* W diffusion along the Mo(110)/Ti-terminated TiN(111) coincidence interface, domain-matched at 14:13 surface unit cells, 0.8° twist, TiN carrying strains of 0.2% and -2.7%: r2SCAN (remark: this method missed its lab check; an idealized interface) E(substitutional W) − E(most stable W state there) 0.00 eV, excess energy of the W_Mo–V_Mo defect complex over the most favorable W state there 2.96 eV
* W GB diffusion in fcc Rh (along the Σ3(111)[1-10] STGB): PBEsol (remark: the same calculation in r2SCAN missed its lab check) E(substitutional W) − E(most stable W state there) 0.00 eV, excess energy of the W_Rh–V_Rh defect complex over the most favorable W state there 1.69 eV
* volume diffusion of W in fcc Ir: RPBE (remark: the same calculation in r2SCAN missed its lab check) E(substitutional W) − E(most stable W state there) 0.00 eV, excess energy of the W_Ir–V_Ir defect complex over the most favorable W state there 1.50 eV